Computed values

Calculations on CHCHCHCHCHCH* on Ir(100) with rev-vdW-DF2 yield a shortest C-Ir distance (adsorbate C, surface Ir) of 2.04 Å and a max. C-C bond length (adsorbate) of 1.50 Å.